First-principles data

crystal, system, functional, remark, anharmonic frequency (Morse estimate) [cm-1]
α-cristobalite SiO2(101) with 4.9 single silanols per nm², "band of the O-H stretch of weakly hydrogen-bonded OH bonded to Si (the higher in wavenumber of 2 such; 2 modes per cell) at the reacting site before the step Sn-O-H* + HfCl4 → Sn-O-HfCl3* + HCl (earlier: SnCl4 binds at O-H and loses Cl as HCl, then H2O replaces the grafted group's Cl with OH, releasing HCl (three times)), 1.6 nm² cell", r²SCAN+rVV10, such values missed their lab check in r2SCAN+rVV10; rough for a hydrogen-bonded group, 3572
amorphous Si3N4 with surface NH2 (4.3 nm⁻²) and NH (4.3 nm⁻²), "band of the antisymmetric N-H stretch of hydrogen-bonded NH2 bonded to Si (one mode per cell) at the reacting site after the step N-H* + Hf(NMe2)4 → N-Hf(NMe2)3* + HNMe2, cell area 1.2 nm²", r²SCAN+rVV10, "such values missed their lab check in r2SCAN+rVV10; one small patch, and a learned potential made the glass; the product may have lower forms; rough for a hydrogen-bonded group", 3472
hydroxylated monoclinic HfO2(-111) slab carrying 2.3 bridging and 2.3 terminal OH groups per square nanometer, "band of the O-H stretch of hydrogen-bonded OH bonded to two Hf (the higher in wavenumber of 2 such; one mode per cell) at the reacting site after the step O-H* + Si2Cl6 → O-Si(SiCl3)Cl2* + HCl (SiCl3 = trichlorosilyl), cell area 1.3 nm²", r²SCAN+rVV10, such values missed their lab check in r2SCAN+rVV10; the product may have lower forms; rough for a hydrogen-bonded group, 3253
"hydroxylated α-Al2O3(0001), with 15.3 bridging OH per nm²", "band of the O-H stretch of hydrogen-bonded OH bonded to two Al (the higher in wavenumber of 2 such; one mode per cell) at the reacting site before the step O-H* + O-Hf(OH)3* → (O)2Hf(OH)2* + H2O (earlier: HfCl4 binds at O-H and loses Cl as HCl, then H2O replaces the grafted group's Cl with OH, releasing HCl (three times)), 1.4 nm² cell", r²SCAN+rVV10, such values missed their lab check in r2SCAN+rVV10; rough for a hydrogen-bonded group, 3470